DFT results

AuRhCu$_2$ (P4/mmm) by PBEsol -> mean density of states in a window of roughly ±0.2 eV centred on E$_F$ 0.758 states/eV per atom, Fermi velocity averaged over the Fermi surface 3.412 10⁵ m/s, Voigt–Reuss–Hill shear modulus 44.17 GPa, Young's modulus (Voigt–Reuss–Hill average) 123.2 GPa, single-crystal elastic constant C11 278.4 GPa, single-crystal elastic constant C12 128.3 GPa
Nb$_4$GaSi (I422), lattice fixed to that of Zr$_4$GaSi by LDA -> mean density of states in a window of roughly ±0.2 eV centred on E$_F$ 0.823 states/eV per atom